Computed values

Calculations on intermetallic LiGa (Fd-3m, #227) with DFT (r2SCAN) yield a bulk modulus of 51 GPa.